An O atom (bonded to 2 In and 1 Zn; 2.88 Å from the defect) at an O vacancy (charge 0; the missing O was bonded to 2 In and 1 Ga; nearest metals In at 1.7 Å, In at 1.8 Å, Ga at 2.4 Å, Ga at 3.5 Å and In at 3.7 Å) in a-InGaZnO4 obtained at a quenching rate of 270 K ps⁻¹ was studied in r²SCAN (remark: such values missed their lab check; a learned potential made the glass; includes a lasting rearrangement of the glass), where its quadrupole coupling C_Q of ¹⁷O equals -5.65 MHz and its field-gradient asymmetry η equals 0.68.